Calculated properties

Calculations on one Mo atom on free-standing graphene with a divacancy rebuilt as three pentagons and three heptagons with r²SCAN+rVV10 (remark: this method missed its lab check; the saddle is unconfirmed) yield a saddle-point energy for passing through, measured from the free-atom limit of 1.33 eV, a transition-state energy for passing through the sheet, relative to bulk Mo of 7.33 eV and an energy relative to an adatom on the pristine sheet at the transition state for passing through of 1.63 eV.
Calculations on Al(CH3)3Cl* on Mo(110) with r²SCAN+rVV10//rev-vdW-DF2 (remark: the same calculation in rev-vdW-DF2 missed its lab check; a pose with a barely broken bond is lower; some starts fell apart, so it may be short-lived) yield a formation energy taking Al(s), CH4(g), HCl(g) and H2(g) as the reference states of -0.92 eV.
With r²SCAN+rVV10, we obtain for the reaction SiH2CH3* → SiH* + CH4(g) (elimination from an adsorbed fragment; the group's CH3 leaves with one of its own H atoms) at the two atoms of one dimer (Si-SiH2CH3 and Si-H) on 2×1-reconstructed Si(001), otherwise H-terminated (2.36 nm² simulation cell) a TS distance between the C and H atoms that become bonded of 1.51 Å, a d(Si–C) at the TS (bond cleaved) of 2.27 Å, a d(Si–H) at the TS (bond cleaved) of 1.52 Å and a lower bound on ν_imag at the transition state of 1170 cm⁻¹.
With r2SCAN meta-GGA, we obtain for an In atom (bonded to 5 O; 3.28 Å from the defect) at an O vacancy holding two H (charge 0; as two H on metals; the missing O was bonded to 3 In and 1 Ga; nearest metals Ga at 1.9 Å, In at 2.3 Å, In at 2.4 Å, In at 2.8 Å and In at 3.6 Å) in a-InGaZnO4 at a low density of 5.53 g/cm³ (remark: not checked against measurements; a learned potential made the glass; includes a lasting rearrangement of the glass; with the core hole its sign may differ) an initial-state ΔBE(In 1s) vs. the In mean in the defect-free film of 0.32 eV and a defect-induced initial-state shift in the In 1s binding energy of the same atom of 0.05 eV.
With transition-state theory on rev-vdW-DF2//r²SCAN+rVV10, we obtain for the reaction TiCl4 → TiCl3* + Cl* at a full inhibitor layer of aniline (bound by aniline → C6H6N* + ½ H2; 1.9 per nm²), less one molecule per cell, on bare Ru(0001) (1.57 nm² cell, gas at 10 Pa) (remark: not checked against measurements; from a constrained structure, not a true saddle; other bonds change too; the product can fall back, so it assumes a further step that takes 1 s; with estimated vibrations) a log10(r_net / s⁻¹) per site at 150 °C, competing reactions neglected of 2.9, a log10(r_net / s⁻¹) per site at 250 °C, competing reactions neglected of 2.5 and a log10(r_net / s⁻¹) per site at 350 °C, competing reactions neglected of 2.2.
With B2GP-PLYP-D3(BJ)//ωB97X-D3(BJ), we obtain for the fragmentation of gaseous SeCl(NCO) into SeCl and NCO⁻ upon electron capture (remark: not checked against measurements) a thermochemical onset at 0 K of -1.05 eV.
Calculations on B migration by the interstitial mechanism in rutile SnO2 (space group P42/mnm) (path: the lowest for long-range travel along one line, charge +3) with r2SCAN meta-GGA (remark: not checked against measurements) yield an activation energy for migration of 0.98 eV, a ΔV_m (> 0 if the migration barrier rises under compression) of 1.2 Å3, a biaxial strain sensitivity of the activation energy for migration, (001) plane, tension positive of -70 meV/%, a minimum strain derivative of the migration barrier over orientations, uniaxial stress along [100] (tensile strain positive) of -51 meV/% and a maximum strain derivative of the migration barrier over orientations, uniaxial stress along [100] (tensile strain positive) of 23 meV/%.
Calculations on a Ga atom (bonded to 4 O; 3.85 Å from the defect) at an O vacancy (charge +2; the missing O was bonded to 1 Ga and 2 Zn; nearest metals Zn at 2.3 Å, Zn at 2.6 Å, Zn at 2.7 Å, Zn at 2.7 Å and Ga at 3.1 Å) in non-crystalline Ga-Zn oxide of metal composition Ga:Zn = 1:5 with r2SCAN meta-GGA (remark: such values missed their lab check; a learned potential made the glass; includes a lasting rearrangement of the glass) yield a gallium-71 quadrupolar coupling C_Q of 11.0 MHz and an electric field gradient asymmetry parameter of 0.74.
With r²SCAN on r²SCAN+rVV10 geometries, we obtain for a surface O atom (bonded to 2 H and 2 Hf; donating an H bond to O; 0.5 Å below the adsorbate-free surface's top heavy atom) beside reacted SOCl2 (split into ClOS (on Hf and O) and Cl (on Hf)) on hydroxylated monoclinic HfO2(-111), with 2.3 terminal OH and 2.3 bridging OH per nm² (coverage 0.76 per nm²) (remark: other products may be lower) an O Bader charge (ground state) of -1.33 e and a net Bader charge of the core-ionized oxygen atom, core-hole charge included of -0.97 e.
With RPBE + defect scattering theory, we obtain for interstitial hydrogen in RuAl (space group #221) (remark: not checked against measurements) a dρ_0/dc (c → 0) of 0.643 μΩ cm per at.%.
With r²SCAN+rVV10, we obtain for interstitial hydrogen in 2H-MoSe2 (space group #194) a Bader charge on H for defect charge state q = +1 of -0.35 e, a Bader charge on H for defect charge state q = 0 of -0.31 e and a Bader charge on H for defect charge state q = -1 of -0.30 e.
Calculations on gaseous SnH2(py) (name: dihydrido(pyridine)tin) with binary-encounter-Bethe (BEB) theory on Hartree-Fock orbitals with an ωB97M-V threshold (remark: not checked against measurements) yield a total ionization cross section at an incident electron energy of 50 eV of 16.7 Å², a total ionization cross section at an incident electron energy of 70 eV of 17.1 Å², a total ionization cross section at an incident electron energy of 100 eV of 16.2 Å², a total ionization cross section at an incident electron energy of 200 eV of 12.5 Å², a total ionization cross section at an incident electron energy of 500 eV of 7.18 Å² and a total ionization cross section at an incident electron energy of 1000 eV of 4.32 Å².
Calculations on H interstitial in amorphous In-Ga-Zn-O (In:Ga:Zn = 1:3:6) (N = 154 atoms, sample 5) with HSE06 (relaxed in HSE06) + transition-state theory with r²SCAN prefactors (remark: a learned potential made the glass; the activation energy is too high, to judge by measurements) yield a base-10 logarithm of the defect diffusivity in cm²/s at 100 °C in the +1 charge state of -17.3, a base-10 logarithm of the defect diffusivity in cm²/s at 200 °C in the +1 charge state of -14.2, a base-10 logarithm of the defect diffusivity in cm²/s at 300 °C in the +1 charge state of -12.1 and a base-10 logarithm of the defect diffusivity in cm²/s at 400 °C in the +1 charge state of -10.6.
Calculations on the gas-phase reaction TeH(nPr) → TeH2 + propene with PBE0-D3(BJ) (remark: not checked against measurements) yield a single-step enthalpy barrier at 298 K of 207.4 kJ mol⁻¹ and a single-step entropy of the transition state relative to the reactants at 298 K and 1 bar of 27 J/(mol K).
Calculations on loss of neutral Sr(O2CH) on electron ionization of gaseous Sr(O2CH)2 to leave a rearranged O2CH⁺ cation and 2 free electrons with PBE0-D3(BJ)//ωB97X-D3(BJ) (remark: not checked against measurements) yield a thermochemical onset at 0 K of 13.07 eV.
Calculations on the aqueous half-reaction [MoOF4(H2O)] + H⁺ + e⁻ ⇌ [MoOF3(HF)(H2O)] with LC-ωPBE-D3(BJ)/SMD//B3LYP-D4 with no outer waters (remark: the same calculation in ωB97M-V/SMD missed its lab check; the method's mean absolute error on like measurements is 0.44 V) yield a standard half-cell reduction potential versus SHE of 0.49 V.